Calculations on interstitial H in monoclinic HfO2 [P21/c] (net spin 1 μB at charge 0 and 0 μB at charge -1) with HISS + one-dimensional multiphonon theory with HSE06 coupling (remark: one charge is never the lowest (negative U); one vibration describes it poorly; the host also self-traps holes; other routes probably dominate; near or past the s-wave limit, so it only shows fast capture; depends on where the coupling is taken; such values missed their lab check badly, and real capture can be far faster) yield a σ_p (direct multiphonon, 300 K, q = -1) of 5.8e-18 cm².
With HISS + one-dimensional multiphonon theory with HSE06 coupling, we obtain for tellurium incorporated on the oxygen sublattice in beta-Ga2O3 [C2/m, no. 12] (on the O site with 3 Ga neighbours at a mean 1.91 Å, net spin 0 μB at charge +2 and 1 μB at charge +1) (remark: a lower electronic state was found; one charge is never the lowest (negative U); one vibration describes it poorly; from an extrapolated curve; other routes probably dominate; such values missed their lab check badly, and real capture can be far faster) an electron capture cross-section σ_n at 300 K via direct multiphonon emission, defect charge q = +2 before capture of 1.3e-15 cm².